First-principles data

r2SCAN predicts that ordered Sn0.5Si0.5O2 (I4_1/a) has a largest principal effective mass of holes of 11.16 m₀, an energy separation between the highest and second-highest valence bands at the VBM k-point of 0.52 eV, a minimum CB to CB+1 separation ΔE_min around the CBM of 2.32 eV, a minimum VB1–VB2 splitting over states near the VBM of 0.00 eV, a splitting between the spin-up and spin-down conduction band minima of 0.00 eV and a depth of the highest opposite-spin valence state below the valence band maximum of 0.00 eV.